formula	symmetry	method	elastic stiffness coefficient c33 [GPa]	elastic stiffness coefficient c44 [GPa]	max. atomic spin moment m_s [μ_B]	E_MCA (positive: easy axis, negative: easy plane) [meV/atom]	magneto-crystalline anisotropy energy (MAE) per volume (positive values favour an easy axis) [MJ/m³]	m_L (most magnetic element) [μ_B]
trigonal Cr2Ga2Se5	P-3m1	DFT (LDA)	66.12	14.99	3.240	0.030	0.234	0.002